Computed values

Task: estimate the r2SCAN result for a Zn atom (bonded to 4 O; 2.42 Å from the defect) (the higher in coupling of 2 such) at an O vacancy holding two H (charge +2; as one H on metal and a hydroxyl; the missing O was bonded to 2 Ga and 1 Zn; nearest metals Ga at 1.8 Å, Zn at 1.9 Å, Ga at 2.4 Å, In at 2.8 Å and Zn at 3.6 Å) in a-InGaZnO$_{4}$ obtained at a quenching rate of 270 K ps⁻¹ (remark: such values missed their lab check; a learned potential made the glass; includes a lasting rearrangement of the glass).
Answer: quadrupole coupling C_Q of ⁶⁷Zn 28.4 MHz and field-gradient asymmetry η 0.59